Crystal & Space group & Case & Theory & Result \\
\hline
Sr3(SeO3)2Cl2 & C2, #5 & - & DFT (r2SCAN) & bulk modulus K 37 GPa \\
BiInS2 & P21/m, #11 & - & hybrid DFT (HSE06) & calculated VBM–CBM gap 0.0 eV \\
ErPbH & P-6m2 & (11-20) surface & r2SCAN+rVV10 & workfunction 3.3 eV \\
V4Mn3Os & Pmmm, #47 & - & DFT (r2SCAN) & site magnetic moment (max.) 2.88 Bohr magnetons; magnetization 0.07 T; modulus of the electron spin polarization P(EF) 28 % \\
SnIrO4 & Cmmm, #65 & - & DFT (r2SCAN) & magnetic moment 0.0 Bohr magnetons per atom \\
Ba2AsCl & R-3m, #166 & - & diffusion Monte Carlo on cohesion (with LDA's fixed nodes) & DMC atomization energy per atom 4.02 eV per atom \\
ZnCo2O3(O2) & C2/m, #12 & treated as non-magnetic & DFT (r2SCAN) & ΔEf -1.1 eV per atom \\
Th3Al2C2(107) surface & I4/mmm, #139 & - & DFT (r2SCAN) & γ_surf 1.3 J/m2 \\
MgRh2Sn & Fm-3m, #225 & - & DFT (r2SCAN) & magnetic moment 0.0 Bohr magnetons per atom \\
La8SnSb5 & I-4 & - & r2SCAN+rVV10 & magnetic moment 0.0 Bohr magnetons per atom \\
NdZnAsO & P4/nmm, #129 & - & r2SCAN+rVV10 & ΔEf -2.0 eV per atom \\
FeCo5Ga6 & Immm, #71 & - & DFT (r2SCAN) & modulus of rigidity (G) 89 GPa; Young's modulus of elasticity 226 GPa \\
Fe4CoSiB2 & I4/mcm, #140 & - & DFT (r2SCAN) & ΔEf -0.2 eV per atom \\
Fe3Ni4Al & I4/mmm, #139 & - & r2SCAN with spin-orbit coupling in second variation & r2SCAN m_orb at the site with the largest local moment 0.041 Bohr magnetons \\
ThCu5Hg & Pnma, #62 & - & DFT (r2SCAN) & volume per atom 16 Å³ per atom \\
WFe2 Laves phase & - & - & r2SCAN, quasi-harmonic to first order & direction-averaged linear expansion coefficient αL(300 K) computed with the r2SCAN functional 5.4 ×10⁻⁶ K⁻¹; average linear thermal expansion coefficient from 300 to 1000 K calculated with r2SCAN 5.6 ×10⁻⁶ K⁻¹; mode-averaged Grüneisen parameter at 300 K calculated with the r²SCAN functional 1.20; constant-volume thermal pressure coefficient at 300 K from the r2SCAN functional 3.59 MPa/K \\